According to r2SCAN+rVV10, the reaction Hf* + 4 Cl* + 3 H2(g) → Hf vacancy + HfH3Cl(g) + 3 HCl(g) at a top Hf atom (originally bonded to 4 O and 3 Cl) on chlorinated (-111) facet of m-HfO2 carrying 9.2 Cl per square nanometre (1.31 nm² cell) (remark: this method missed its lab check on which materials etch; includes the strain of a crowded layer; may include a rearrangement of the surface) has a total reaction energy per atom removed of 8.04 eV.
According to HSE06-D3(BJ)//r2SCAN+rVV10, the etch reaction LiF(s) + PMe3(g) → LiF(PMe3)(g) of solid LiF in Fm-3m (remark: only r2SCAN+rVV10 has a lab check's verdict) has a total reaction energy per atom removed of 2.36 eV.
At the rev-vdW-DF2//r2SCAN+rVV10 level, the etch reaction CuCl2(s) + HBr(g) → CuClBr(g) + HCl(g) of bulk CuCl2 in C2/m (remark: only r2SCAN+rVV10 has a lab check's verdict; its electronic state is in doubt) shows a total reaction energy per atom removed of 1.34 eV.
According to HSE06-D3(BJ)//r2SCAN+rVV10, the reaction Al* + 3 CF3COOH(g) → Al vacancy holding 3 H + Al(CF3COO)3(g) at a top Al atom (originally bonded to 3 O) on pristine α-Al2O3(0001) (1.37 nm² cell) (remark: r2SCAN+rVV10 missed its lab check on which materials etch) has a total reaction energy per atom removed of -1.69 eV.